DFT results

crystal	space group	case	method	result
InNbO4	F-43m, cubic	on the lattice of YNbO4	DFT-HSE06	calculated VBM–CBM gap 5.56 eV
BeCdGeS3O	P1	-	WC	calculated Eg (direct) 1.803 eV